SrMn2ScAsO3 in I4mm by DFT (r2SCAN) -> formation energy per atom -2.30 eV atom⁻¹
W2MnB4 in Immm by DFT (r2SCAN) -> formation energy per atom -0.30 eV atom⁻¹